At the HISS level, the niobium germanide NbGe2 [#153] shows an electronic DOS in a window of about ±0.4 eV centered on the Fermi energy of 0.273 states/eV per atom.
At the HSE06 level, the (1 1 0) face of Mn-Co-Sn compound Mn2CoSn [#216] (8.4 Å thick layer) shows a total magnetic moment per atom of 2.34 μB per atom.
According to PBEsol, the Sc-Ir-Ga compound ScIrGa2 [#63] has a volume of 16.4 Å³ per atom.
According to r2SCAN, the (1 0 0) face of Sn2SiGe3 [#119] (8.4 Å film with H-terminated surfaces) has a surface formation energy with respect to the bulk and H2 molecules of 0.320 J/m2.
According to HSE12s, an Ir_Sc (q = 0) center in Y-Sc-Ir compound Y3ScIr4 [#123] (32-atom simulation cell) has an electronic DOS in a window of about ±0.4 eV centered on the Fermi energy of 0.347 states/eV per atom.
According to MACE-MPA-0 (machine-learned potential), the Ba-Sr-Ca compound Ba2Sr6Ca [#12] has a softest optical mode frequency at q = 0 (negative if unstable) of 34.80 cm-1.
At the PBEsol level, the (10-10) surface of CoPdSn2 [P-3m1] (10.2 Å film) shows a surface energy γ of 1.28 J/m2.
According to HISS, MgCuSb [Cmc21] has an electronic DOS in a window of about ±0.4 eV centered on the Fermi energy of 0.061 states/eV per atom.
At the HSE06 level, the (0 1 0) face of Zr8N2O [#12] (11.5 Å thick layer) shows a calculated band gap E_g of 0.00 eV.
According to HSE06, the titanium nitride Ti2N [#164] has an electronic DOS in a window of about ±0.4 eV centered on the Fermi energy of 0.590 states/eV per atom.
At the PET-MAD-S 1.6 (machine-learned potential) level, the (110) surface of Sc5Ru4Au [P4/mmm] (9.1 Å film) shows a surface energy γ of 1.99 J/m2.
According to PBEsol, Mg2BeS2Se [#107] has a lattice constant a of 3.663 Å, a unit-cell parameter c of 15.00 Å, a D_calc of 3.311 g cm⁻³, an average nearest-neighbor distance ⟨d_NN⟩ of 2.371 Å and an average distance between Be and its 6 nearest neighbours of 2.511 Å.
At the vdW-DF-C09 level, the (100) surface of Co4Pt4Ni [I4/mmm] (7.9 Å film) (remark: doubtful: it includes the strain energy of another functional's geometry) shows a surface energy γ of 2.90 J/m2.
At the rVV10 level, a sheet of Hf3V2S10 [C2/m] (2 layers) shows a calculated band gap E_g of 0.00 eV.
At the r2SCAN level, an As_Mn center in full-Heusler MnCo2Sn (1 in every 8 substituted) shows a lattice constant a of 5.970 Å, an average distance from the dopant site to its 8 nearest neighbors of 2.508 Å and a relative change in volume per atom of 0.982 %.
At the HSE06 level, the magnesium cadmium sulfide MgCdS2 [#8] shows a calculated band gap E_g of 3.16 eV.
According to SCAN+rVV10, a Ti_W (q = 0) center (next to 8 W) in Ti-W compound TiW3 [#225] (in the tungsten-rich limit, using a cell of 32 atoms) (remark: doubtful: it includes the strain energy of another functional's geometry) has a ΔE_f of 0.89 eV.
According to MS-PBEl, the (0 1 0) face of Cr-Pt compound CrPt5 [#65] (17.5 Å thick layer) (remark: doubtful: it includes the strain energy of another functional's geometry) has a surface energy γ of 1.86 J/m2.
At the PET-MAD-S 1.6 (machine-learned potential) level, the Ag-Cu compound Ag5Cu2 [#139] shows a volume of 15.7 Å³ per atom.
At the RS-DDH level, the sodium zirconium selenide Na2ZrSe3 [#12] shows a calculated width of the largest electronic gap close to E_F of 2.213 eV and a calculated energy separation between the highest filled and lowest empty states of 2.213 eV.
At the HSE06 level, a neutral Be vacancy (12-fold site) in Be12W [I4/mmm] (52-atom cell) shows an electronic DOS in a window of about ±0.4 eV centered on the Fermi energy of 0.121 states/eV per atom.
According to DD-RSH-CAM, a C_i (q = 0) center in Cs2LiCoC6N6 [#225] (32-atom simulation cell) has a calculated width of the largest electronic gap close to E_F of 6.701 eV, a calculated energy separation between the highest filled and lowest empty states of 6.701 eV, a net magnetic moment of the simulation cell (spin only) of 2 μB and a max. atomic spin moment m_s of 1.494 μB.
According to r²SCAN+D3(BJ)-ATM+SOC, the tantalum molybdenum aluminum nitride Ta2MoAlN2 [#129] has an electronic DOS in a window of about ±0.4 eV centered on the Fermi energy of 0.294 states/eV per atom.
According to r²SCAN+D4, the strontium arsenide Sr2As [#139] has a volume of 32.4 Å³ per atom.